First-principles data

We ran HSE on monoclinic XeF₃ in P2₁/c, No. 14 and found that its computed band gap is 4.68 eV.
We ran r²SCAN on K6U2Mo4O21 in P-1 and found that its distance to the next valence band is 0.12 eV.